Simulation summary

crystal  space group  theory  volume in the random-phase approximation [Å³/atom]
LiAuF2  #166  the RPA on the volume (on PBEsol's orbitals)  12.06
FrLiMgI4  #23  the RPA on the volume (on PBEsol's orbitals)  45.16